1. CaMgCu3Zn [P-6m2]: r²SCAN spin polarisation of the current, negative for the minority spin 0.0 %, lowest plasma frequency of any direction 5.58 eV, highest plasma frequency of any direction 7.83 eV, resistivity times mean free path 10.8 10⁻¹⁶ Ω m², resistivity times mean free path, along the best axis 7.4 10⁻¹⁶ Ω m², resistivity times mean free path, along the worst axis 14.0 10⁻¹⁶ Ω m²
2. VWP [Pnma]: r²SCAN spin polarisation of the current, negative for the minority spin 0.0 %, lowest plasma frequency of any direction 2.89 eV, highest plasma frequency of any direction 3.91 eV, resistivity times mean free path 13.4 10⁻¹⁶ Ω m², resistivity times mean free path, along the best axis 10.2 10⁻¹⁶ Ω m², resistivity times mean free path, along the worst axis 18.8 10⁻¹⁶ Ω m²